Computed values

monoclinic HfO2, space group P21/c, doped with yttrium (6.25% of cation sites) and containing 1.56% compensating oxygen vacancies (+3% biaxial strain relative to the polar phase's (001) plane, lowest-energy orientation for this phase, one Hf30Y2O63 SQS cell) was studied in r²SCAN+rVV10, where its mean atomic charge of Y from Bader analysis equals 2.23 e, its mean atomic charge of Hf from Bader analysis equals 2.72 e and its mean atomic charge of O from Bader analysis equals -1.37 e.